DFT results

N_O in low-density a-InGaZnO4 (5.53 g/cm³), at an O site originally bonded to Ga at 1.90 Å, Zn at 2.02 Å, In at 2.11 Å, Zn at 2.12 Å, Fermi level at the conduction band minimum, against ½N2 and ½O2 by r²SCAN (remark: a learned potential made the glass; not checked against measurements, and a related check on crystals missed; a single hole may be bound too weakly; one site in one model) → E_f (q = 0) 4.69 eV
interstitial F in amorphous In-Ga-Zn oxide (In:Ga:Zn = 1:2:1), at a site where it rests at charge -1 as a fluoride ion, with F bonded to Ga at 1.89 Å, Ga at 2.21 Å, Fermi level at the conduction band minimum, against ½F2 by HSE06 (remark: a learned potential made the glass; not checked against measurements; one site in one model) → E_f (q = -1) -3.47 eV
atomic Co adsorbed on Co(0001) by rev-vdW-DF2 (remark: this method missed its lab check) → formation energy with solid elemental Co as reference 1.03 eV
interstitial chlorine in amorphous indium gallium oxide (In:Ga = 2:1), at a site where it rests at charge -1 as a chloride ion, with Cl bonded to Ga at 2.51 Å, Fermi level at the conduction band minimum, against ½Cl2 by HSE06 (remark: a learned potential made the glass; not checked against measurements; one site in one model) → E_f (q = -1) -0.07 eV
Cl on O's site in amorphous In-Ga-Zn oxide (In:Ga:Zn = 2:1:2), at an O site originally bonded to Zn at 2.01 Å, In at 2.08 Å, In at 2.19 Å, In at 2.24 Å, Fermi level at the conduction band minimum, against ½Cl2 and ½O2 by HSE06 (relaxed in HSE06) (remark: a learned potential made the glass; not checked against measurements; one site in one model) → E_f (q = +1) 2.20 eV
H interstitial in amorphous In-Ga-Zn-O (In:Ga:Zn = 2:1:3), mean over sites, Fermi level at the conduction band minimum, against ½H2 by DD-PBE0 (remark: a learned potential made the glass; not checked against measurements; some of its traps are shallow in r2SCAN, and may ionise in a larger cell) → E_f (q = -1) 0.36 eV
Cl interstitial in amorphous In-Ga-Zn-O (In:Ga:Zn = 5:1:6), at a site where it rests at charge -1 as a chloride ion, with Cl bonded to Zn at 2.31 Å, Zn at 2.37 Å, In at 2.98 Å, Fermi level at the conduction band minimum, against ½Cl2 by r²SCAN (remark: a learned potential made the glass; not checked against measurements; one site in one model) → E_f (q = -1) -0.80 eV
substitutional chlorine impurity (Cl_O) in amorphous In-Ga-Zn-O of composition In:Ga:Zn = 1:1:4, at an O site originally bonded to Zn at 1.97 Å, Zn at 1.97 Å, In at 2.08 Å, In at 2.48 Å, Fermi level at the conduction band minimum, against ½Cl2 and ½O2 by HSE06 (remark: a learned potential made the glass; not checked against measurements; one site in one model; includes a lasting rearrangement of the glass) → E_f (q = +1) 1.10 eV, E_f (q = -1) 3.16 eV
CH3N(CH2)CH2CN(CH)CH3 adsorbed on the Al/Co termination of CoAl(110) by r²SCAN+rVV10//rev-vdW-DF2 (remark: the same calculation in rev-vdW-DF2 missed its lab check; the slab's lower magnetic state isn't used) → formation energy taking CH4(g), NH3(g) and H2(g) as reference states 6.49 eV
H interstitial in amorphous In-Ga-Zn-O (In:Ga:Zn = 3:1:2), mean over 10 sites with 1 In + 1 Zn around the site, Fermi level at the conduction band minimum, against ½H2 by HSE06 (remark: a learned potential made the glass; not checked against measurements) → DFE in charge state -1 (hydride only in charge state -1) 1.30 eV
Ru(hfac)(CO)2 adsorbed on Ru(0001), hfac: hexafluoroacetylacetonate by r²SCAN+rVV10//rev-vdW-DF2 (remark: the same calculation in rev-vdW-DF2 missed its lab check) → E_f [Ru(s)/CH4(g)/H2O(g)/HF(g)/H2(g) references] 10.97 eV
interstitial F in amorphous Ga2O3, at a site where it rests at charge -1 as a fluoride ion, with F bonded to Ga at 1.92 Å, Ga at 2.12 Å, Fermi level at the conduction band minimum, against ½F2 by HSE06 (relaxed in HSE06) (remark: a learned potential made the glass; not checked against measurements; one site in one model) → E_f (q = -1) -3.73 eV